| Formula | Space group | System | Functional | Remark | Result |
|---|---|---|---|---|---|
| dissociation of GaHF2 into GaHF and F in the gas phase | - | - | r2SCAN-D4//ωB97X-D3(BJ) | not checked against measurements | bond dissociation energy at 0 K 5.37 eV |
| an isolated pair of neutral Ar and Hf atoms | - | lowest electronic state found, relative to the separate atoms | scalar-relativistic Hartree-Fock | not checked against measurements | interaction energy (0.7 Å apart) 568.6 eV; interaction energy (0.8 Å apart) 352.8 eV; interaction energy (0.9 Å apart) 224.2 eV |
| hydroxylated m-ZrO2(-111) with 4.5 × 10¹⁴ bridging OH/cm² | - | reaction O-H* + MoCl5 → O-MoCl4* + HCl at a full inhibitor layer of (dimethylamino)trimethylsilane (bound by SiMe3(NMe2) + H* → SiC3H9* + C2H7N; 3.0 per nm²), 1.33 nm² cell | r2SCAN+rVV10 | not checked against measurements; a surface atom is drawn up, over an unknown barrier; other bonds change too | reaction energy (from the separated reactants to the separated products) -0.22 eV |
| Mo/Mo(110), single adatom at a close-packed step with alternating Mo and Sn edge atoms | - | - | transition-state theory on r2SCAN+rVV10 | this method missed its lab check on barriers; the adatom is metastable, as it's lower once it enters or rearranges the surface; the slab's magnetism may be an artefact; the added element's arrangement is assumed | rate per path of descending the step by a hop (25 °C) 1.2e-20 s⁻¹; rate per path of descending the step by a hop (100 °C) 4.3e-14 s⁻¹; rate per path of descending the step by a hop (250 °C) 1.3e-06 s⁻¹; rate per path of descending the step by a hop (400 °C) 0.018 s⁻¹ |
| Si-substituted rutile TiO2 (1 Si_Ti per 8-f.u. cell) | - | (101) film clamped to the lattice of SnO2, space group P1, the ideal rutile cell's axes, single domain at 0 K and fixed strain | r2SCAN+rVV10 with PBEsol's Born charges and ε∞ | this method missed its lab check; the cell is polar, so this may be a frozen ferroelectric's response; undoped rutile TiO2 comes out much too soft | permittivity between fields of ±1 MV/cm (normal to the film) 54.6; polarization induced by 1 MV/cm (normal to the film, in the stiffer sense) 4.71 μC/cm²; energy density stored at 1 MV/cm (normal to the film, in the stiffer sense) 2.35 J/cm³ |
| hydrogenated amorphous SiC with 42 atomic percent hydrogen (simulated as Si40C44H60) | - | one Ne atom, at one cell's bottleneck, in a ring of 11 Si and 11 C atoms, centred 1.62 Å from the nearest atom of the undisturbed glass, closest contact Ne to H 2.01 Å | r2SCAN+rVV10 | the glass is a bond-switching model | length of the hop over the barrier 3.0 Å; largest net move of an atom of the glass in the hop over the barrier 0.6 Å; barrier of that single hop from its shallower side (at coarser settings) 0.13 eV; barrier of that single hop from its deeper side (at coarser settings) 0.66 eV |
| non-crystalline InGaZnO4 formed by cooling at 3 kelvin per picosecond | - | Ga atom (bonded to 5 O at 1.87 to 2.13 Å) (the higher in coupling of 2 such), defect-free, quenched sample 3 | HSE06 on r2SCAN geometries | such values missed their lab check; a learned potential made the glass | quadrupole coupling C_Q of ⁷¹Ga -15.8 MHz |
| MoSi2 | I4/mmm | unsupported 1.81-nm-thick nanosheet with (110) faces, made, 8 atomic layers, with 5.6 H atoms/nm² adsorbed in an ordered layer on the top face, 300 K, current along [1-10] | RPBE on rescaled r2SCAN geometries | not checked against measurements | ballistic conductance per width 5.59 G₀/nm; ballistic conductance per cross-sectional area 0.237 ×10¹⁵ S/m²; ratio to the bulk's ballistic conductance per area 2.05; ratio to the bulk's conductivity (at the same constant relaxation time) 1.70; ratio to the clean film's ballistic conductance (along the same crystal direction) 0.824 |
| amorphous SiO2 surface with an OH density of 4.1 nm⁻² | - | reaction O-H* + RuO4 → O-RuO3(OH)* at a full inhibitor layer of trimethoxy(propyl)silane (bound by Si(nPr)(OMe)3 + H* → SiC5H13O2* + CH4O; 2.8 per nm²), 1.45 nm² cell, gas at 10 Pa | transition-state theory on r2SCAN+rVV10 | not checked against measurements; an unconfirmed saddle; one patch of a glass that a learned potential made; the slab has a lower form; with estimated vibrations | log10 of the prefactor of the reaction from the adsorbed state in s⁻¹ (250 °C) 11.2; log10 of the rate constant of the reaction from the adsorbed state in s⁻¹ (250 °C) -4.8 |
| reaction Co(CH3CH(CH2)CH3)(tmeda)Cl* + H* → Co(tmeda)Cl* + CH3CH(CH3)CH3* on Al/Co-terminated CoAl(110) | - | tmeda: tetramethylethylenediamine | RPBE//rev-vdW-DF2 | this method puts whole depositions too far uphill; a bond is so stretched that an adsorbate may be little more than its pieces | reaction energy (each species adsorbed separately) -0.78 eV |
| bare Al(111) | - | N atom (in C2H6N; bonded to 2 C, and to Al of the surface) of the adsorbed product of the step SiMe3(NMe2) → SiMe3* + NMe2*, coverage 0.91 per nm² | r2SCAN+rVV10 | the product may have lower forms | bond length N-C 1.45 Å; bond length N-Al (to the surface) 1.85 Å; height above the adsorbate-free surface's top heavy atom 2.4 Å |
| gas-phase dissociative ionization e⁻ + Ir(MeCp)(C2H4) → Ir(C2H4)⁺ + MeCp + 2 e⁻ | - | - | r2SCAN-D4//ωB97X-D3(BJ) | not checked against measurements | thermochemical threshold energy at 0 K 11.41 eV |